| crystal | space group | functional | remark | mixing enthalpy with respect to P$\bar{6}$2m Ti$_6$BSi$_2$ and P$\bar{6}$2m Ni$_6$BSi$_2$ [meV/atom] |
|---|---|---|---|---|
| Ti$_5$NiBSi$_2$ | Amm2 | PBE | doubtful: it includes the strain energy of another functional's geometry | -3.508 |